Computed values

With r2SCAN+rVV10, we obtain for fluorinated rutile-type TiO2(110) (restructured, F in on-top and bridging positions) after a surface uptake of 5.2 HF nm⁻² (in-plane supercell area: 1.15 nm2) (remark: a rebuilt layer, which a real surface needn't reach; from a provisional projection; sensitive to the slab's thickness) a pre-modification mean ICOHP of the back bonds to Ti that survive, at surface O that becomes bonded to 1 added H of -3.32 eV and a ⟨ICOHP⟩ of intact O–Ti backbonds, after modification, surface O with 1 added H of -3.73 eV.